Simulation summary

Formula & Case & Theory & Remark & Shift of the average ΔBE (O 1s − Ga 2p) from its value in crystalline β-Ga2O3 [eV] & Change in mean BE(O 1s) − mean BE(Zn 2p) vs. crystalline ZnO [eV] \\
\hline
amorphous Ga-Zn oxide (Ga:Zn = 1:2) & defect-free, quenched sample 5 & r2SCAN ΔSCF & such values missed their lab check; a learned potential made the glass & -0.05 & -0.19 \\